Simulation summary

r²SCAN run on Heusler MgNi2Sb finished: net spin moment = 0.00 μB/atom
r²SCAN run on Pr12Ni6Zn (space group Im-3) (remark: 4f moments left out) finished: net spin moment = 0.00 μB/atom
r²SCAN run on orthorhombic Ti3Mo2Si3 (space group Amm2) (remark: the magnetic order is undecided) finished: net spin moment = 0.05 μB/atom
r2SCAN+rVV10 run on PbSb2O6-type calcium metaantimonate finished: net spin moment = 0.00 μB/atom